{"compound": "4-layer stack of H-MoTe2 in AbA BcB AbA BcB stacking", "system": "stacking listed bottom to top, anions in uppercase, symmetric dual-gate doping, electronic temperature 300 K, fixed atomic positions", "method": "rev-vdW-DF2", "remark": "not checked against measurements", "fraction of free carriers localised on layer 3 from the bottom at an electron concentration of 1×10¹³ cm⁻²": 0.38, "fraction of free carriers localised on layer 4 from the bottom at an electron concentration of 1×10¹³ cm⁻²": 0.15, "fraction of free carriers localised on layer 1 from the bottom at an electron concentration of 3×10¹³ cm⁻²": 0.24, "fraction of free carriers localised on layer 2 from the bottom at an electron concentration of 3×10¹³ cm⁻²": 0.25, "fraction of free carriers localised on layer 3 from the bottom at an electron concentration of 3×10¹³ cm⁻²": 0.32, "fraction of free carriers localised on layer 4 from the bottom at an electron concentration of 3×10¹³ cm⁻²": 0.18}
{"compound": "parallel-stacked 4-layer WSe₂ with an AbA BcB AbA BcB sequence", "system": "stacking listed bottom to top, anions in uppercase, symmetric dual-gate doping, electronic temperature 300 K, fixed atomic positions", "method": "r²SCAN+rVV10", "remark": "not checked against measurements", "fraction of free carriers localised on layer 3 from the bottom at an electron concentration of 1×10¹³ cm⁻²": 0.36, "fraction of free carriers localised on layer 4 from the bottom at an electron concentration of 1×10¹³ cm⁻²": 0.16, "fraction of free carriers localised on layer 1 from the bottom at an electron concentration of 3×10¹³ cm⁻²": 0.27, "fraction of free carriers localised on layer 2 from the bottom at an electron concentration of 3×10¹³ cm⁻²": 0.22, "fraction of free carriers localised on layer 3 from the bottom at an electron concentration of 3×10¹³ cm⁻²": 0.28, "fraction of free carriers localised on layer 4 from the bottom at an electron concentration of 3×10¹³ cm⁻²": 0.22}